Computed values

α-cristobalite SiO2(101) with 4.9 single silanols per nm², C atom (bonded to H and 2 C; one of 3 alike) of intact adsorbed Sc(MeCp)3, coverage 0.61 per nm² by HSE06 ΔSCF on r2SCAN+rVV10 geometries (remark: not checked against measurements; partly dissociated, with a bond stretched by over 18%) → core-level C 1s binding-energy shift (relative to C bonded to H, 2 C and Sc in gaseous Sc(MeCp)3, a mean over 3 such atoms) -0.96 eV